Ba2PtCu in R3m by r²SCAN+SOC -> N(E) within ~0.4 eV of EF 0.707 states/eV per atom
Sr2Pt4SnGeSi2 in P-4m2, superlattice, 1/1 stacking by WC (remark: doubtful: the cells may differ in a second way, such as a distortion that only some of them made, so their differences needn't come from the stated change) -> N(E) within ~0.4 eV of EF 0.459 states/eV per atom